r2SCAN predicts that the O atom (of those within 4 Å) whose 1s level changes most at interstitial H (charge -1) in amorphous In-Zn oxide (In:Zn = 1:3) (remark: such values missed their lab check; a learned potential made the glass; some sites may ionize in a larger cell; some sites aren't minima in HSE06; some sites include a lasting rearrangement of the glass; most sites probably have a lower form) has a size of the quadrupole coupling C_Q of ¹⁷O (mean over the 5 sites where it's bonded to 4 Zn) of 2.85 MHz.
rev-vdW-DF2 gives the band of the O-H stretch of hydrogen-bonded OH bonded to two Al (the lower in wavenumber of 2 such; one mode per cell) at the reacting site after the step O-SiMe3* + ZnEt2 → O-ZnEt* + SiMe3Et (earlier: SiMe3(NMe2) binds at O-H and loses NMe2 as HNMe2) on hydroxylated alpha-Al₂O₃ (0001) carrying 15.3 × 10¹⁴ bridging OH/cm² (A_cell = 1.4 nm²) (remark: the product may have lower forms) a mean length of the stretching bonds of 0.991 Å.
RPBE//r2SCAN+rVV10 predicts that the reaction N(surface) + 3 HF(g) → 3 F(surface) + NH3(g) on GaN(101̄0) with one fluorine (F) on each top Ga and one H on each top N, in which 6.1 N per nm² are replaced by 3 F each (A = 0.99 nm² per surface cell) (remark: not checked against measurements) has a mean reaction energy (from zero up to this coverage) of -1.04 eV and a mean reaction energy (from 4.1 per nm² up to this coverage) of -1.65 eV.
LAK ΔSCF on r2SCAN geometries predicts that a Ga atom (neighbours O at 1.82, 1.85, 1.87 and 1.90 Å; nearest metal Zn at 2.98 Å) in a-InGaZnO (In:Ga:Zn = 1:4:1) (melt-quench model no. 5, without defects) (remark: not checked against measurements; a learned potential made the glass) has a core-level Ga 2p binding-energy shift (relative to its element's mean in the defect-free film) of -0.06 eV.